formula & space group & system & functional & remark & result \\
\hline
trigonal HgO₆Sb₂ & P3̄1m, #162 & - & r2SCAN+D4 & - & magnetic moment 0.00 μ_B/atom \\
rhombohedral IrK₃LaO₆ & R3̄c, #167 & - & r2SCANh & - & largest atomic magnetic moment 1.17 μB; net magnetization 0.00 T; energy of the lowest non-ferromagnetic order relative to the ferromagnetic state -5 meV per magnetic atom \\
trigonal Ge₂I₂₄Mn₁₃ & P3̄1c, #163 & - & r2SCAN+U+rVV10 & the magnetic order is undecided & magnetic moment 0.00 μ_B/atom \\
orthorhombic AsBiSe & Pnma, #62 & - & r2SCAN+rVV10 & - & crystal density 7.60 g cm⁻³; decomposition energy (negative if stable) 62 meV per atom; cohesion energy 2.96 eV atom⁻¹; DOS at E_F 0.02 per eV per atom \\
orthorhombic CoFeSc(121) surface & Imma, #74 & - & r²SCAN & - & surface energy per unit area 2.15 J m⁻² \\
ZnTiO3 & Imma & - & r2SCAN+U & - & atomic volume 11.1 Å³ per atom \\
monoclinic CuSe₂Ti & Pm, #6 & - & optB86b-vdW & - & atomic volume 19.2 Å³ per atom \\
monoclinic Ag₆AuBi₅Cl₃₆Cs₁₂(131̄) surface & C2/m, #12 & - & r²SCAN & - & IP 5.62 eV \\
triclinic CuErO₆Y₂ & P1, #1 & - & r²SCAN & - & shear modulus μ 70 GPa; modulus of elasticity in tension 182 GPa \\
orthorhombic KO₅Sc₃ & Pnma, #62 & - & r2SCAN+rVV10 & - & shear modulus μ 53 GPa; modulus of elasticity in tension 133 GPa \\
rhombohedral AlCoLa₂O₆ & R3̄, #148 & - & r²SCAN & - & atomic volume 10.9 Å³ per atom \\
hexagonal As₃Ca₃Mg₂(101̄0) surface & P6₃/mcm, #193 & - & r2SCAN+rVV10 & - & surface energy per unit area 0.72 J m⁻² \\
WMo6Be6B8 & P63/m & (11-21) surface & r²SCAN & - & surface energy per unit area 2.56 J m⁻² \\
tetragonal Ni₃Sc(112) surface & P4̄m2, #115 & - & r²SCAN & - & electron work function 4.11 eV \\
Sc5Ir4Ga & Pmma & - & r²SCAN & - & atomic volume 16.9 Å³ per atom \\
triclinic Bi₇CuIn₄O₂₈ReTa₃ & P1, #1 & - & HSE & - & theoretical minimum direct energy gap 1.66 eV; crystal density 8.35 g cm⁻³ \\
Mo9Se11 & P63/m & - & r²SCAN & - & shear modulus μ 16 GPa; modulus of elasticity in tension 43 GPa \\
monoclinic Ag₂BeS₃SeSi & Pc, #7 & - & r2SCAN+rVV10 & - & atomic volume 19.8 Å³ per atom \\
Ti10Ge3Si3 & P-62m & - & r²SCAN & - & incompressibility 143 GPa \\
monoclinic Al₂Li₂O₁₆TeW₃ & P2, #3 & - & r²SCAN & - & shear modulus μ 76 GPa; modulus of elasticity in tension 196 GPa \\
orthorhombic gallium arsenate & C222₁, #20 & - & r2SCAN+rVV10 & - & average electron effective mass 0.45 m0 \\
trigonal Cd₃STe₂ & P3m1, #156 & - & r²SCAN & - & shear modulus μ 15 GPa; modulus of elasticity in tension 40 GPa \\
orthorhombic Na₂S₄Se & P2₁2₁2, #18 & - & rev-vdW-DF2 & - & crystal density 2.42 g cm⁻³ \\
BaYCuTe3 & Cmcm & neutral Te vacancy, Te-rich & r2SCAN+rVV10 & - & formation energy E_f 3.42 eV \\